Computed values

At the rev-vdW-DF2//r2SCAN+rVV10 level, the reaction O-H* + HfCl4 → O-HfCl3* + HCl at a full inhibitor layer of butylamine (bound by BuNH2 + OH* → C4H10N* + H2O; 4.2 per nm²) on amorphous HfO2 with 6.7 OH per nm² (1.19 nm² cell) (remark: not checked against measurements; from a constrained structure, not a true saddle; one patch of a glass that a learned potential made; the top may be a constrained point on the way into the layer) shows a transition-state energy relative to the separated reactants of -0.04 eV and a ΔE_TS, inhibited minus uninhibited surface, each at its best site of 1.28 eV.
According to rev-vdW-DF2//r2SCAN+rVV10, the reaction [C6H5N]H* + HfCl4 → [C6H5N]HfCl3* + HCl at a full inhibitor layer of aniline (bound by aniline → C6H6N* + H*; 1.4 per nm²), less one molecule per cell, on dehydrated amorphous SiO2 with 1.4 free OH groups per nm² and strained, exposed Si atoms (simulation cell cross-section 1.45 nm²) (remark: not checked against measurements; an unconfirmed saddle; one patch of a glass that a learned potential made; the slab has a lower form) has a transition-state energy relative to the separated reactants of 0.51 eV and a ΔE‡ (from the adsorbed state) of 1.73 eV.
According to optB88-vdW//r2SCAN+rVV10, the reaction [CH3O3S]* + Mo(CO)6 → [CH3O3S]Mo(CO)5* + CO at a full inhibitor layer of methanesulfonic acid (bound by MeSO3H + NH2* → CH3SO3* + NH3; 3.4 per nm²), less one molecule per cell, on a-Si3N4 slab terminated by NH2 (4.3 nm⁻²) and NH (4.3 nm⁻²) (simulation cell cross-section 1.16 nm²) (remark: not checked against measurements; its edge-sharing tetrahedra may be unusually reactive; one patch of a glass that a learned potential made; the slab has a lower form) has a transition-state energy relative to the separated reactants of 0.78 eV, a ΔE‡ (from the adsorbed state) of 1.64 eV, a ΔE_r for forming the adsorbed products from the non-interacting reactants of 0.57 eV and an overall energy change of reaction from isolated reactants to isolated products of 0.58 eV.
According to rev-vdW-DF2//r2SCAN+rVV10, the reaction MoCp2H2 → C10H11Mo* + H* (by C-H scission; MoCp2H2 = bis(cyclopentadienyl)dihydridomolybdenum) at a full inhibitor layer of bis(dimethylamino)dimethylsilane (bound by SiMe2(NMe2)2 → SiC6H17N2* + ½ H2; 2.0 per nm²) on clean (110) facet of Mo (simulation cell cross-section 1.54 nm²) (remark: not checked against measurements; the inhibitors move aside, over an unknown barrier; the top may be a constrained point on the way into the layer) has a transition-state energy relative to the separated reactants of 1.04 eV and a ΔE_TS, inhibited minus uninhibited surface, each at its best site of 3.80 eV.
At the optB88-vdW//r2SCAN+rVV10 level, the reaction TiCl4 → TiCl3* + Cl* at a full inhibitor layer of acetylacetone (enol) (bound by Hacac → C5H7O2* + ½ H2; 2.5 per nm²) on bare Ru(0001) (1.57 nm² cell) (remark: not checked against measurements; from a constrained structure, not a true saddle; other bonds change too; the inhibitors move aside, over an unknown barrier; the top may be a constrained point on the way into the layer) shows a transition-state energy relative to the separated reactants of -0.54 eV and a ΔE_TS, inhibited minus uninhibited surface, each at its best site of 2.14 eV.
According to rev-vdW-DF2//r2SCAN+rVV10, the reaction MoCl5 → MoCl4* + Cl* at a full inhibitor layer of butylphosphonic acid (bound by BuPO3H2 → PC4H10O3* + ½ H2; 5.4 per nm²) on clean (110) facet of W (simulation cell cross-section 1.48 nm²) (remark: not checked against measurements; an unconfirmed saddle) has a transition-state energy relative to the separated reactants of -0.47 eV and a ΔE_TS, inhibited minus uninhibited surface, each at its best site of 5.67 eV.
According to r2SCAN+rVV10, the reaction Al-O + H2S → Al-SH + H-O of one molecule with one Al-O bond in amorphous Al2O3 (at one 1.88 Å bond picked for a low transition state and for a low product, with the attacked Al bonded to 5 O, and the leaving O to 3 Al at angles of 94° and 131° to the bond) (remark: barely checked against measurements; a learned potential made the glass; other bonds change too; probably about 0.2 eV too low, to judge by coupled cluster on molecules; the search is unsure in glasses with a metal; the attacked bond doesn't fully break; a higher saddle may lie on the way) has a barrier height ΔE‡ relative to the infinitely separated molecule and glass of 0.79 eV and a transition-state energy above the molecule's lowest state beside the bond of 0.32 eV.
At the r2SCAN+rVV10 level, the reaction SiH3(NiPr2) → C6H16NSi* + H* (by C-H scission; SiH3(NiPr2) = (diisopropylamino)silane) at a full inhibitor layer of butanethiol (bound by BuSH → C4H9S* + ½ H2; 6.1 per nm²), less one molecule per cell, on clean (111) facet of Cu (simulation cell cross-section 1.48 nm²) (remark: not checked against measurements) shows a transition-state energy relative to the separated reactants of 2.26 eV, a ΔE‡ (from the adsorbed state) of 2.80 eV and a ΔE_TS, inhibited minus uninhibited surface, each at its best site of 2.41 eV.